Calculated properties

cubic BaFeO3 [Pm-3m], under biaxial strain of -2.25% in the (001) plane by DFT (PBEsol) → electronic DOS in a window of about ±0.2 eV centered on the Fermi energy 0.227 states/eV per atom, DOS spin polarization near E_F -25.61 %, largest local spin magnetic moment μ_spin 2.700 μ_B, E_strain 11.94 meV atom⁻¹, ⟨σ_∥⟩ (tension positive) -7.544 GPa
orthorhombic Ti3NbIr2 [Cmmm] by r2SCAN meta-GGA → electronic DOS in a window of about ±0.2 eV centered on the Fermi energy 0.484 states/eV per atom, unscreened plasma energy averaged over polarisation directions 4.345 eV, (ρλ)_avg over directions 13.64 10⁻¹⁶ Ω m²
rhombohedral CuGeSbTe [R3m], +2.4% [0001]/[11-20] shear strain by DFT (PBEsol) → electronic DOS in a window of about ±0.2 eV centered on the Fermi energy 0.206 states/eV per atom, average v_F 5.191 10⁵ m/s, E_strain 1.038 meV atom⁻¹, shear stress 0.519 GPa
orthorhombic SnSi2 [Imma], -2.25% equibiaxial strain in (001), other strain components zero by DFT-LDA → electronic DOS in a window of about ±0.2 eV centered on the Fermi energy 0.139 states/eV per atom
rhombohedral niobium disulphide [R-3m] by rMS-RPBEl → electronic DOS in a window of about ±0.2 eV centered on the Fermi energy 0.608 states/eV per atom, average v_F 4.407 10⁵ m/s
SrPbP [P4/nmm], at 4.5 GPa by r2SCAN meta-GGA → electronic DOS in a window of about ±0.2 eV centered on the Fermi energy 0.238 states/eV per atom
Ca3Ag2Ga [P4/mmm] by DFT (PBEsol) → electronic DOS in a window of about ±0.2 eV centered on the Fermi energy 0.609 states/eV per atom, unscreened plasma energy averaged over polarisation directions 5.155 eV, unscreened plasma energy in the basal plane 5.500 eV, Drude plasma frequency for light polarized along c 4.387 eV, (ρλ)_avg over directions 13.02 10⁻¹⁶ Ω m², ab-plane ρ × λ 11.48 10⁻¹⁶ Ω m²
hexagonal ordered NiGa0.5Al0.5 [P63/mmc] by r2SCAN meta-GGA → electronic DOS in a window of about ±0.2 eV centered on the Fermi energy 0.427 states/eV per atom
ZrRuAl2 [Cmcm] by MGGAC → electronic DOS in a window of about ±0.2 eV centered on the Fermi energy 0.776 states/eV per atom
CuAl2-type In2Cu, +3% [001]/[100] shear strain by DFT (PBEsol) → electronic DOS in a window of about ±0.2 eV centered on the Fermi energy 0.369 states/eV per atom, E_strain 1.130 meV atom⁻¹, shear stress 0.729 GPa
hexagonal Mg3Zr [P-6m2] by HISS+SOC → electronic DOS in a window of about ±0.2 eV centered on the Fermi energy 0.577 states/eV per atom, average v_F 4.291 10⁵ m/s
hexagonal Zr3Ga [P63/mmc] by HSE06 hybrid DFT → electronic DOS in a window of about ±0.2 eV centered on the Fermi energy 0.665 states/eV per atom, arithmetic mean of the Voigt and Reuss shear moduli 50.57 GPa, VRH Young's modulus 130.6 GPa, elastic stiffness coefficient c11 160.6 GPa, elastic stiffness coefficient c12 87.11 GPa, elastic stiffness coefficient c13 60.29 GPa
tetragonal Ta3Cr [P4/mmm] by MS1 → electronic DOS in a window of about ±0.2 eV centered on the Fermi energy 1.157 states/eV per atom, average v_F 4.469 10⁵ m/s
cubic PdCuGa2 [Fm-3m] by HISS → electronic DOS in a window of about ±0.2 eV centered on the Fermi energy 0.155 states/eV per atom, average v_F 15.52 10⁵ m/s
monoclinic ordered Sn0.375Si0.125Ge0.5 [Cm], at 2 GPa by optB86b-vdW → electronic DOS in a window of about ±0.2 eV centered on the Fermi energy 0.104 states/eV per atom
VZn2Al [P4/mmm] by DFT (PBEsol) → electronic DOS in a window of about ±0.2 eV centered on the Fermi energy 0.339 states/eV per atom, average v_F 4.379 10⁵ m/s, arithmetic mean of the Voigt and Reuss shear moduli 88.20 GPa, VRH Young's modulus 216.8 GPa, elastic stiffness coefficient c11 233.7 GPa, elastic stiffness coefficient c12 82.47 GPa
NbMoGe4 [C2/m] by r2SCAN meta-GGA → electronic DOS in a window of about ±0.2 eV centered on the Fermi energy 0.295 states/eV per atom
Y2NiCuC [P4/mmm] by r2SCAN meta-GGA → electronic DOS in a window of about ±0.2 eV centered on the Fermi energy 0.582 states/eV per atom, unscreened plasma energy averaged over polarisation directions 4.454 eV, unscreened plasma energy in the basal plane 3.819 eV, Drude plasma frequency for light polarized along c 5.509 eV, (ρλ)_avg over directions 12.16 10⁻¹⁶ Ω m², ab-plane ρ × λ 16.98 10⁻¹⁶ Ω m²
hexagonal PtZn3 [P63/mmc] by DFT-LDA → electronic DOS in a window of about ±0.2 eV centered on the Fermi energy 0.306 states/eV per atom
hexagonal CaRh3InGe [P-6m2] by DFT (PBEsol) → electronic DOS in a window of about ±0.2 eV centered on the Fermi energy 0.579 states/eV per atom, arithmetic mean of the Voigt and Reuss shear moduli 47.93 GPa, VRH Young's modulus 128.0 GPa, elastic stiffness coefficient c11 156.0 GPa, elastic stiffness coefficient c12 87.76 GPa, elastic stiffness coefficient c13 121.3 GPa
orthorhombic CsVTe3 [C2221], cell parameters taken from CsVSe3 by r2SCAN+SOC → electronic DOS in a window of about ±0.2 eV centered on the Fermi energy 0.251 states/eV per atom
monoclinic ordered Zr0.5Ti0.5Se2 [P2/m], -3% [010] uniaxial strain by optB88-vdW → electronic DOS in a window of about ±0.2 eV centered on the Fermi energy 0.211 states/eV per atom, E_strain 7.056 meV atom⁻¹, uniaxial stress (tension positive) -3.141 GPa
hexagonal Y2Cu2Te [P-6m2] by r2SCAN meta-GGA → electronic DOS in a window of about ±0.2 eV centered on the Fermi energy 0.602 states/eV per atom
orthorhombic Y3Cu2 [Cmmm] by HSE06 hybrid DFT → electronic DOS in a window of about ±0.2 eV centered on the Fermi energy 0.657 states/eV per atom